DFT results

## Ge(100)(2×1) with two H atoms per dimer (one on each Ge), etch step (*Ge)2(*GeH)Ge(NH2) + H2O(g) → (*Ge)2Ge(NH2)(OH) + *GeH2 (H2O breaking the Ge-Ge dimer bond), 1.28 nm² supercell
r2SCAN+rVV10 results
Ge-O distance at the transition state (a bond that the reaction forms): 2.33 Å
Ge-H distance at the transition state (a bond that the reaction forms): 2.32 Å
oxygen–hydrogen separation in the transition state for the bond that breaks: 0.99 Å
TS bond distance of the Ge–Ge bond cleaved in the reaction: 3.37 Å